{"formula": "orthorhombic SnCaSr", "sg": "Pnma", "xc": "r2SCAN meta-GGA", "E_f [eV per atom]": -0.81}
{"formula": "cubic MnCu3O4", "sg": "P-43m", "xc": "r2SCAN+U", "average volume per atom [Å³/atom]": 11.6}
{"formula": "Sc2GaN3", "sg": "P63mc", "xc": "r2SCAN meta-GGA", "magnetic moment per atom [μB/atom]": 0.00}
{"formula": "trigonal Pa2BiS6", "sg": "P-3", "xc": "r2SCAN+rVV10", "calculated energy gap [eV]": 0.38}
{"formula": "monoclinic Sc3Si4Bi3", "sg": "P2/m", "xc": "r2SCAN+rVV10", "E_f [eV per atom]": -0.47}
{"formula": "monoclinic V5CaO7", "sg": "P2_1", "xc": "r2SCAN+U", "energy by which the lowest altermagnetic ordering is favored over its best non-AM competitor [meV per magnetic atom]": -71.0}
{"formula": "monoclinic PdFeBi2O6", "sg": "Pm", "xc": "r2SCAN+U+rVV10", "magnetic moment per atom [μB/atom]": 0.00}
{"formula": "tetragonal IrAlCaNaO6", "sg": "P4/n", "xc": "r2SCAN meta-GGA", "density [g/cm3]": 5.95, "E_compound − E_competing phases [meV per atom]": 27, "atomization energy per atom [eV per atom]": 5.19}
{"formula": "Y4FeTaO10", "sg": "Pm", "xc": "r2SCAN+U", "spin-spiral energy gain over the lowest collinear state [meV per magnetic atom]": 0.5, "magnitude of the spin-spiral wave vector q [° per nm]": 134, "spin-spiral period length 2π/q [angstrom]": 27, "angular deviation δθ from collinearity for the nearest twisted spin pair in the magnetic spiral [degrees]": 25}
{"formula": "triclinic ordered TlSbTe0.25S1.75 (11-2) surface", "sg": "P1", "xc": "r2SCAN+rVV10", "surface formation energy [J/m2]": 0.30}
{"formula": "Ge3Si", "sg": "R-3m", "xc": "r2SCAN meta-GGA", "magnetic moment per atom [μB/atom]": 0.00}
{"formula": "triclinic Ta17CrN9", "sg": "P1", "xc": "r2SCAN meta-GGA", "largest local moment [μ_B]": 2.50, "energy gain of the FM state over the most stable alternative spin configuration [meV per magnetic atom]": -42}
{"formula": "monoclinic Ru2RhO6", "sg": "C2/m", "case": "treated as non-magnetic", "xc": "r2SCAN meta-GGA", "density [g/cm3]": 7.27, "atomization energy per atom [eV per atom]": 4.94, "density of states at the Fermi level [per eV per atom]": 0.76}
{"formula": "orthorhombic SnIn2Ti", "sg": "Pmma", "xc": "r2SCAN meta-GGA", "largest local moment [μ_B]": 0.65, "μ0M [T]": 0.00, "modulus of the electron spin polarization P(EF) [%]": 0.00, "energy gain of the FM state over the most stable alternative spin configuration [meV per magnetic atom]": -7}
{"formula": "BaCu2S2", "sg": "I4/mmm", "xc": "HSE06, with r2SCAN's spin-orbit correction", "calculated band-gap energy (Eg) in the PV cell [eV]": 1.44, "experimental value": "BaCu2S2 (α, Pnma): band gap = 2.3 eV"}
{"formula": "Y2MgO4", "sg": "Fd-3m", "xc": "r2SCAN meta-GGA", "density [g/cm3]": 4.41, "E_compound − E_competing phases [meV per atom]": 189, "atomization energy per atom [eV per atom]": 6.47}